First-principles data

We ran CAM-B3LYP on Rb2TlAs in Amm2 and found that its volume is 40.4 Å³/atom. We ran DFT (r2SCAN) on ordered V2In0.5Al0.5C in P-6m2 and found that its density of states within about 0.2 eV of the Fermi level is 0.609 states/eV per atom. When TaPtSe3Te in Cm ((100)-plane biaxial strain: -2%) is calculated with r2SCAN+D3(BJ), the computed band gap is 0.00 eV. We ran PBEsol+D3(BJ) on Sr6CTeCl6 in P4/mmm and found that its computed band gap is 0.00 eV. We ran DFT (PBEsol) on H8Mn3P2O12 in P21/c (remark: not the ground state; without LO-TO splitting) and found that its highest zone-center phonon frequency is 3046 cm-1. When Co2PdFe2 in C2/m is calculated with DFT (PBEsol), the computed band gap is 0.00 eV. When CrHfCN in P2_1/c is calculated with r2SCAN+rVV10, the net magnetic moment is 0.69 μB/atom. When ZrTiSe2Te2 in P-3m1 is calculated with DFT-LDA (remark: doubtful: it includes the strain energy of another functional's geometry), the formation energy is -1.02 eV/atom. When CrFe5Pd2 in I4/mmm is calculated with rVV10 (remark: doubtful), the elastic constant C13 is 99.60 GPa, the elastic constant C33 is 192.7 GPa, the elastic constant C44 is 110.3 GPa, the largest spin moment on one atom is 2.328 μB, the magnetocrystalline anisotropy (positive for an easy axis) is 0.108 meV/atom and the magnetocrystalline anisotropy per volume (positive for an easy axis) is 1.363 MJ/m³. We ran SevenNet-l3i5 (machine-learned potential) on MgSc2Sn2 in P4/mbm and found that its bulk modulus is 59 GPa. When SbBPAs in R3m is calculated with hybrid DFT (HSE06), the density of states within about 0.2 eV of the Fermi level is 0.189 states/eV per atom and the mean Fermi velocity is 15.56 10⁵ m/s. When Fe4As3PSe4 in P-1 (P-1 site ordering, fraction of unlike pairs = 40%) is calculated with DFT (r2SCAN), the formation energy is -0.22 eV/atom. We ran DFT (PBEsol) on ordered Ti2Te2.5S0.5 in C2/m and found that its density of states within about 0.2 eV of the Fermi level is 0.451 states/eV per atom. When MgTl2CdF6 in P4/mmm (at 3 GPa) is calculated with DFT-LDA, the computed band gap is 3.32 eV. We ran HSE06+D3(BJ) on V5Se2 in I4/mmm and found that its volume is 14.0 Å³/atom. When U2Cu4Sb5 in I4/mmm is calculated with DFT (r2SCAN), the density of states within about 0.4 eV of the Fermi level is 0.665 states/eV per atom, the spin polarisation near the Fermi level is 56.07 % and the largest spin moment on one atom is 2.395 μB. When Ag2Sb2MnTe6 in C2/m is calculated with DFT-LDA (remark: doubtful: it includes the strain energy of another functional's geometry), the formation energy is 0.02 eV/atom. When K2NiF4-type Ca2SiO4 in I4/mmm (under an applied pressure of 4 GPa) is calculated with DSH, the computed smallest direct gap is 8.616 eV. We ran DFT (r2SCAN) on MnPd4 in P-1 (+1% uniaxial strain along [010], other dimensions held) and found that its mean distance to the nearest neighbour is 2.754 Å, its shortest distance from Pd to its first shell of neighbours is 2.753 Å and its longest distance from Pd to its first shell of neighbours is 2.796 Å. When ordered Ge0.8Sn0.2S0.2Te0.8 in R-3m (under an applied pressure of 0.5 GPa) is calculated with DFT (r2SCAN), the lattice constant a is 4.184 Å, the lattice constant c is 51.22 Å, the density is 6.106 g/cm³, the mean distance to the nearest neighbour is 2.927 Å, the shortest distance from Te to its first shell of neighbours is 2.967 Å and the longest distance from Te to its first shell of neighbours is 3.123 Å. We ran DFT-LDA on CoCu4In in F-43m ((001)-plane biaxial strain: +1.6%) and found that its net magnetic moment is 0.16 μB/atom. When BaScTe2F in P4/mmm is calculated with DFT (r2SCAN), the volume is 28.5 Å³/atom. We ran BEEF-vdW on WIr2Co in Ama2 and found that its density of states within about 0.2 eV of the Fermi level is 0.608 states/eV per atom, its spin polarisation near the Fermi level is 2.38 % and its largest spin moment on one atom is 0.873 μB. We ran rVV10 on Rn in Fm-3m (started as fcc) and found that its shear modulus (Hill average) is 3.27 GPa, its Young's modulus (Hill average) is 8.45 GPa, its elastic constant C11 is 9.13 GPa, its elastic constant C12 is 5.53 GPa and its elastic constant C44 is 4.89 GPa.